Formula  Symmetry  Functional  Mixing enthalpy with respect to Fmm2 Cu2ZnSiS2Te2 and Fmm2 Ag2ZnSiS2Te2 [meV/atom]
ZnAgCuSiS2Te2  #5  HSE06  5.406